Calculated properties

compound  space group  case  method  computed band gap [eV]
silver metavanadate  #227  -  PW91  0.54
SnSiGe2  P-4m2  +2.4% uniaxial strain along [001]  WC  0.00